{"compound": "SrTiO3/CaTiO3 superlattice (perovskite structure, (001) orientation)", "system": "3 and 1 cation planes in turn, stress-free", "method": "DFT-LDA", "remark": "not checked against measurements", "energy relative to 0.75 perovskite SrTiO3 + 0.25 perovskite CaTiO3 [meV per formula unit]": 36.6}